Computed values

r2SCAN run on Cd3GeS4 in R3m, rhombohedral finished: lattice constant a = 7.718 Å, lattice constant c = 9.563 Å, density = 5.433 g/cm³, mean distance to the nearest neighbour = 2.565 Å